Computed values

formula	symmetry	theory	bulk modulus [GPa]
GaLaTeS	Pm	PBEsol	55
δ-CuTi	P4/mmm	PBEsol	137
GaIrFe	P-62m	PBEsol	202
Fe3Co4PdB8	P1	PET-OMat-S (machine-learned potential)	270